Simulation summary

Task: estimate the DFT-r2SCAN result for a carbon–boron defect pair (C$_\text{Si}$–B$_\text{Si}$) in 4H-SiC (4H polytype, charge +1, C1 symmetry, local vibrational mode: the 4th highest of 5 found about its light atoms, mostly of atoms other than the defect's C and B, in a phonon gap) (remark: its lab check passed, but had no case like this; the structure may be metastable in r2SCAN; the structure changed as it relaxed; further local modes may be missing).
Answer: isotopic shift Δν in the harmonic approximation (¹⁰B relative to ¹¹B at the B atom of the defect) 2.3 1/cm

Task: estimate the DFT-r2SCAN result for interstitial O next to interstitial O in monoclinic HfO2 (P21/c) (charge +1, at a 3-fold site of O, C1 symmetry, local vibrational mode: the 2nd highest of 2) (remark: its lab check passed, but had no case like this).
Answer: ¹⁶O → ¹⁸O isotope shift of the harmonic frequency (both defect O atoms substituted) -24.2 1/cm

Q: What does DFT-r2SCAN give for a tin–nitrogen defect pair (Sn$_\text{Si}$–N$_\text{O}$) in α-quartz SiO$_{2}$ (charge 0, C1 symmetry, local vibrational mode: the only one, mainly a stretch of Si-N, in a phonon gap) (remark: its lab check passed, but had no case like this)?
A: The isotopic shift in harmonic frequency on replacing the defect's ¹⁴N with ¹⁵N is -22.0 1/cm and the isotopic shift Δν in the harmonic approximation (³⁰Si relative to ²⁸Si at a site 1.72 Å from the N of the defect) is -7.0 1/cm.

Q: What does DFT-r2SCAN give for a carbon–aluminum defect pair (C$_\text{i}$–Al$_\text{Si}$) in Si (charge -1, Cs symmetry, local vibrational mode: the 2nd highest of 3)?
A: The harmonic isotope shift ν(¹³C) − ν(¹²C) for substitution of the defect C atom is -21.8 1/cm and the isotopic shift Δν in the harmonic approximation (³⁰Si relative to ²⁸Si at a site 1.75 Å from the C of the defect) is -5.4 1/cm.

Q: What does DFT-r2SCAN give for a hydrogen–boron defect pair (H$_\text{i}$–B$_\text{Ga}$) in GaN (charge +1, Cs symmetry, local vibrational mode: the 12th highest of 13, in a phonon gap) (remark: its lab check passed, but had no case like this)?
A: The isotopic shift Δν in the harmonic approximation (¹⁰B relative to ¹¹B at the B atom of the defect) is 3.7 1/cm.

Task: estimate the DFT-r2SCAN result for a hydrogen–fluorine defect pair (H$_\text{i}$–F$_\text{i}$) in InGaZnO$_{4}$ (P2/m, no. 10) (Ga and Zn ordered in rows, charge 0, C1 symmetry, local vibrational mode: the highest of 6, mainly a stretch of O-H).
Answer: H→D isotope shift of the defect's harmonic vibrational frequency -987.5 1/cm, H/D wavenumber ratio in the harmonic approximation on deuteration of the defect 1.374 and ¹⁶O → ¹⁸O isotope shift of the harmonic frequency for an O atom 0.97 Å from the defect H atom -11.8 1/cm